Calculated properties

BaSr<sub>2</sub>SnO [P4/mmm] / PBE0 (remark: doubtful: it includes the strain energy of another functional's geometry) / alloy formation enthalpy from the Pm-3m parent compounds Ba<sub>3</sub>SnO and Sr<sub>3</sub>SnO 26.23 meV per atom